At the rev-vdW-DF2 level, Al(N(CH3)2)2Cl adsorbed on a (110)-oriented, aluminum-terminated Al3Ta substrate shows a d(Al_ads–Ta_surf), shortest of 2.81 Å, a shortest aluminum-aluminum bond from adsorbate to surface of 2.84 Å, a d(N_ads–Al_surf), shortest of 2.02 Å, a r(Al–N) within the adsorbate of 2.02 Å, a r(C–N) within the adsorbate of 1.48 Å and a r(Al–Cl) within the adsorbate of 2.20 Å.
At the rev-vdW-DF2 level, AlCl3(ads) on clean Ta(110) (coverage 0.81 per nm², reacted: split into Al (on Ta) and 3 × Cl (on Ta), 3 Al-Cl bonds opened) shows a length of the shortest adsorbate-to-surface Al-Ta bond of 2.65 Å.